Simulation summary

r²SCAN run on Na3PdCr2Se6 (C2/m) finished: volume = 20.9 Å3/atom
r2SCAN+rVV10 run on Sr3Ca3As4P2 (P-62m, hexagonal) finished: compression modulus = 50 GPa
r2SCAN+U run on MgNiO2 (P4/mmm, tetragonal) finished: m_h* (ab plane) = 2.0 m₀, c-axis hole mass m_h,c = 0.85 m₀
r2SCAN+rVV10 run on RbInTe2 (I4/mcm) finished: Te 5s-band center vs. VBM (occupied states) = -10.13 eV, Te 5p orbital occupancy per atom = 4.6, Te 5p-band center vs. VBM (occupied states) = -1.44 eV
r²SCAN run on AgRuO3 (R-3c, rhombohedral) finished: calculated band gap = 0.60 eV
r²SCAN run on ZrNb3(PO4)6 (R3, rhombohedral) finished: Zr 4d orbital occupancy per atom = 1.6, Zr 4d-band center vs. VBM (occupied states) = -7.20 eV, Nb 4d orbital occupancy per atom = 2.4, Nb 4d-band center vs. VBM (occupied states) = -7.15 eV, P 3p orbital occupancy per atom = 1.0, P 3p-band center vs. VBM (occupied states) = -8.59 eV
r²SCAN run on Fe2Co13 (P-1, triclinic) finished: elastic constant C24 = -17.5 GPa, elastic constant C25 = 17.1 GPa, elastic constant C26 = 52.0 GPa, elastic constant C34 = -1.3 GPa, elastic constant C35 = -49.8 GPa, elastic constant C36 = -15.8 GPa
r²SCAN run on MgGa2Al2 (C2/c, monoclinic) finished: magnesium electric field gradient (V_zz) = 0.39 ×10²¹ V/m², EFG asymmetry (Mg) = 0.34, absolute value of eQV_zz/h at the magnesium nucleus = 1.85 MHz, max. NQR freq. (Mg) = 0.544 MHz, aluminum electric field gradient (V_zz) = -0.60 ×10²¹ V/m², EFG asymmetry (Al) = 0.45
r2SCAN+rVV10 run on Tl2HfCl4F2 (C2/m, monoclinic) finished: calculated band gap = 4.21 eV
r²SCAN run on Y2Sc5Ni3 (Cmc21, orthorhombic) finished: E_form = -0.24 eV per atom
HSE run on BaYAuTeSe2 (Cmcm, orthorhombic) finished: calculated min. direct gap = 1.60 eV, bandgap calculated with spin–orbit coupling (SOC) = 1.44 eV, calculated E_g^dir (with SOC) = 1.50 eV
r2SCAN+rVV10 run on TlCuSnCl6 (P-31c, trigonal) finished: volume = 27.8 Å3/atom